Simulation summary

Q: What does r²SCAN give for Sc3Pt4In in Pmma?
A: The DOS(E_F) (with SOC) is 0.43 per eV per atom.

Task: estimate the r²SCAN result for trigonal Mg6RhIr2 in P-3m1.
Answer: DOS(E_F) (with SOC) 0.33 per eV per atom and E_coh (SOC) 3.50 eV atom⁻¹

Q: What does r²SCAN give for tetragonal Ca2Ir2GeSi in P4mm?
A: The DOS(E_F) (with SOC) is 0.52 per eV per atom.

Task: estimate the r²SCAN result for hexagonal AcAuGe in P6_3/mmc.
Answer: DOS(E_F) (with SOC) 0.21 per eV per atom

Q: What does r²SCAN give for orthorhombic Ti6VBi in Amm2?
A: The DOS(E_F) (with SOC) is 0.64 per eV per atom.

Q: What does r²SCAN give for monoclinic Nb3Te2 in P2_1/m?
A: The DOS(E_F) (with SOC) is 0.55 per eV per atom.

Q: What does r²SCAN+rVV10 give for cubic AgSn2Se4 in Fd-3m?
A: The DOS(E_F) (with SOC) is 0.44 per eV per atom.

Q: What does r²SCAN give for monoclinic Fe3Pt7 in C2/m?
A: The DOS(E_F) (with SOC) is 0.57 per eV per atom and the E_coh (SOC) is 5.23 eV atom⁻¹.

Q: What does r²SCAN give for monoclinic Pd8InSn2 in C2/m?
A: The DOS(E_F) (with SOC) is 0.43 per eV per atom.

Q: What does r²SCAN+rVV10 give for ThPuBr5 in P21/m?
A: The DOS(E_F) (with SOC) is 0.41 per eV per atom.

Q: What does r²SCAN give for TlCoMnSe3 in P21/m?
A: The DOS(E_F) (with SOC) is 0.18 per eV per atom.

Task: estimate the r²SCAN result for trigonal Pd2Au7 in P-31m.
Answer: DOS(E_F) (with SOC) 0.32 per eV per atom

Task: estimate the r²SCAN result for Ba2Ag4Au3In in P-4m2.
Answer: DOS(E_F) (with SOC) 0.38 per eV per atom

Q: What does r²SCAN give for tetragonal ZrIrIn5 in P4/mmm?
A: The DOS(E_F) (with SOC) is 0.43 per eV per atom.

Q: What does r²SCAN give for SrMgAu2Ge in Imm2?
A: The DOS(E_F) (with SOC) is 0.45 per eV per atom.

Q: What does r²SCAN give for tetragonal Pd4PtZn5 in P4/mmm?
A: The DOS(E_F) (with SOC) is 0.20 per eV per atom.

Q: What does r²SCAN give for half-Heusler ZrRuSb?
A: The DOS(E_F) (with SOC) is 1.33 per eV per atom.

Task: estimate the r²SCAN result for orthorhombic Sc2Ir5Sb in Pbam.
Answer: DOS(E_F) (with SOC) 0.47 per eV per atom

Task: estimate the r²SCAN result for La3Ni2RhPt6 in R-3m.
Answer: DOS(E_F) (with SOC) 0.61 per eV per atom and E_coh (SOC) 5.61 eV atom⁻¹

Task: estimate the r²SCAN result for hexagonal AcPd2Al3 in P6/mmm.
Answer: DOS(E_F) (with SOC) 0.41 per eV per atom

Task: estimate the r²SCAN result for BaIr2Ga9 in P6/mmm.
Answer: DOS(E_F) (with SOC) 0.14 per eV per atom

Task: estimate the r²SCAN result for orthorhombic Ti3Pd4Sn in Pmma.
Answer: DOS(E_F) (with SOC) 0.82 per eV per atom

Q: What does r²SCAN give for cubic HfRhPdAl in F-43m?
A: The DOS(E_F) (with SOC) is 0.55 per eV per atom.

Task: estimate the r²SCAN+rVV10 result for monoclinic Cs3PaNp2S6 in C2/m.
Answer: DOS(E_F) (with SOC) 0.38 per eV per atom

Q: What does r²SCAN give for tetragonal Hf2Rh4Pd2B in I4/mmm?
A: The DOS(E_F) (with SOC) is 0.52 per eV per atom.

Task: estimate the r²SCAN result for hexagonal LaPt3Ge2 in P6_3/mmc.
Answer: DOS(E_F) (with SOC) 0.48 per eV per atom

Q: What does r²SCAN give for Ti6Ir5Zn in C2/m?
A: The DOS(E_F) (with SOC) is 0.43 per eV per atom and the E_coh (SOC) is 5.95 eV atom⁻¹.

Task: estimate the r²SCAN result for orthorhombic CaAu4Si2 in Cmmm.
Answer: DOS(E_F) (with SOC) 0.38 per eV per atom

Q: What does r²SCAN give for monoclinic AgPtCl2F4 in C2/m?
A: The DOS(E_F) (with SOC) is 0.39 per eV per atom.

Q: What does r²SCAN give for Ca3Zn2Sn7 in P2/m?
A: The DOS(E_F) (with SOC) is 0.35 per eV per atom.

Task: estimate the r²SCAN+rVV10 result for SbHBrCl6 in P1.
Answer: DOS(E_F) (with SOC) 0.23 per eV per atom

Task: estimate the r²SCAN result for MnAuGa in P-6m2.
Answer: DOS(E_F) (with SOC) 0.33 per eV per atom